## Co(CO)2* → Co(CO)* + CO* on Co(0001)
optB88-vdW//rev-vdW-DF2 results
remark: this method puts whole depositions too far uphill
reaction energy at infinite separation of the adsorbed species: 0.18 eV

## reaction Ir(cod)* → Ir(cyclo[CCH2CH2CHCHCH2CH2CH])* + H* on Si-terminated IrSi(011) (axes b < a < c), cod: 1,5-cyclooctadiene
RPBE//rev-vdW-DF2 results
reaction barrier measured from the adsorbed reactant: 1.71 eV

## CH3C(CH)CH3/Ru(10-11)
r2SCAN+rVV10//rev-vdW-DF2 results
remark: the same calculation in rev-vdW-DF2 missed its lab check
energy of formation from CH4(g) and H2(g): 2.14 eV

## β-Si3N4(0001) with 6.0 OH and 6.0 NH per nm², carrying the product of O-H* + Ru(EtCp)2 → O-Ru(EtCp)* + EtCpH, reaction Ru(EtCp)* + H2 → RuH(EtCp)* + H* (with that H on an atom that held the fragment), 1.50 nm² cell, gas at 10 Pa
transition-state theory on r2SCAN+rVV10 results
remark: not checked against measurements; includes a rearrangement of the surface; the slab has a lower form
Arrhenius parameter Ea for the rate constant from the adsorbed state at 250 °C: 0.93 eV
log10 of the attempt frequency for reaction from the adsorbed state in s⁻¹ at 250 °C: 12.7
log10 of the rate constant from the adsorbed state in s⁻¹ at 250 °C: 3.8
lg(rf / s⁻¹) per site, reverse reaction excluded, T = 250 °C: -2.8